HSE06@PBE gives the (110) face of ordered Sn0.5Ge0.5O2 (I4_1md) (7.0 Å film) an electron affinity of 6.14 eV.
DFT-PBE predicts that the (100) face of GeSc2Se2Te2 (Imm2) (8.5 Å film) has an electron affinity of 4.08 eV.
DFT-r2SCAN gives the (010) face of BaAg2TiS4 (I222) (10.5 Å film) an electron affinity of 4.60 eV.
DFT (LDA) predicts that the (0001) face of hexagonal germanium dioxide (7.7 Å film) has an electron affinity of 5.89 eV.
DFT-HSE06 predicts that the (11-20) face of InAlO3 (R3c) (10.4 Å film) has an electron affinity of 4.38 eV.
DFT-r2SCAN gives the (001) face of tetragonal magnesium fluoride (13.7 Å film) an electron affinity of 1.31 eV.
HSE06@PBE predicts that a sheet of Sn7ZnO8 (Cm) (1 layer) (remark: doubtful) has an electron affinity of 2.43 eV.
DFT-PBEsol predicts that neutral S on the Zr site in a sheet of zirconium disulfide (under -0.75% of biaxial strain in its plane, 36-atom cell) (remark: doubtful) has an electron affinity of 5.26 eV.